First-principles data

formula & system & theory & remark & result \\
\hline
hydrogen-passivated (2×1) reconstruction of the germanium (001) surface, outside the reaction site & reaction SiHCl3(g) → SiHCl2* + Cl* (dissociative adsorption; SiHCl2 goes to the Ge atom and Cl to the Sn atom) at neighbouring atoms of two dimers in one row (bare Ge and bare Sn), A = 2.56 nm² per surface cell & transition-state theory on rev-vdW-DF2//r²SCAN+rVV10 & r2SCAN+rVV10 missed its lab check on barriers & log rate (base 10, s⁻¹ per free site) with the gas at 1 Torr as the initial state, at 300 °C -0.2; log rate (base 10, s⁻¹ per free site) with the gas at 1 Torr as the initial state, at 400 °C 0.0; log rate (base 10, s⁻¹ per free site) with the gas at 1 Torr as the initial state, at 500 °C 0.1; log10(k/s⁻¹) from the adsorbed state at 300 °C 7.6; log10(k/s⁻¹) from the adsorbed state at 400 °C 8.2; log10(k/s⁻¹) from the adsorbed state at 500 °C 8.7 \\
α-cristobalite SiO2(101) with 4.9 single silanols per nm² & reaction O-Sb(OEt)2* + H → O-Sb(OEt)* + EtOH (ligand's removal by a hydrogen atom; following O-H* + Sb(OEt)3 → O-Sb(OEt)2* + EtOH; the grafted Sb is bonded to one O of the surface), 1.63 nm² cell & transition-state theory on ωB97M-V//r²SCAN+rVV10 with a CCSD(T) cluster correction & not checked against measurements; a lower path may exist & log rate (base 10, s⁻¹ per free site) with the gas at 1 Torr as the initial state, at 100 °C -5.3; log rate (base 10, s⁻¹ per free site) with the gas at 1 Torr as the initial state, at 200 °C -3.2; log rate (base 10, s⁻¹ per free site) with the gas at 1 Torr as the initial state, at 300 °C -1.8; log rate (base 10, s⁻¹ per free site) with the gas at 1 Torr as the initial state, at 400 °C -0.8 \\
Si(100)-(2×1):H (one H per dimer atom) & reaction Si-H* + GeBr4 → Si-GeBr3* + HBr (ligand exchange on a hydrogen-ended surface), in-plane supercell area of 1.18 nm² & transition-state theory on r²SCAN+rVV10 & not checked against measurements & lg(r/s⁻¹) per vacant site for reaction from the gas phase at 100 °C and 1 Torr -14.6; lg(r/s⁻¹) per vacant site for reaction from the gas phase at 200 °C and 1 Torr -11.1; lg(r/s⁻¹) per vacant site for reaction from the gas phase at 300 °C and 1 Torr -8.9; lg(r/s⁻¹) per vacant site for reaction from the gas phase at 400 °C and 1 Torr -7.2; log10(k/s⁻¹) from the adsorbed state at 100 °C -7.0; log10(k/s⁻¹) from the adsorbed state at 200 °C -2.7 \\
H/Ge(111) at a coverage of one H on every top-layer Ge atom & etch step (*Ge)3Ge(OH) + H2O(g) → (*Ge)2Ge(OH)2 + *GeH (H2O breaking the Ge-Ge back bond), simulation cell of 1.25 nm² & transition-state theory on HSE06-D3(BJ)//r²SCAN+rVV10 with a ωB97M-V cluster correction & r2SCAN+rVV10 missed its lab check on barriers & log10 of the rate of passage through the TS in s⁻¹ per free site from the gas-phase reactant at 1 Torr and 25 °C -28.9; log10 of the rate of passage through the TS in s⁻¹ per free site from the gas-phase reactant at 1 Torr and 250 °C -15.6; log10 of the rate of passage through the TS in s⁻¹ per free site from the gas-phase reactant at 1 Torr and 600 °C -8.4; log10(k/s⁻¹) for barrier crossing from the adsorbed state at 25 °C -23.6; log10(k/s⁻¹) for barrier crossing from the adsorbed state at 250 °C -8.3; log10(k/s⁻¹) for barrier crossing from the adsorbed state at 600 °C -0.2 \\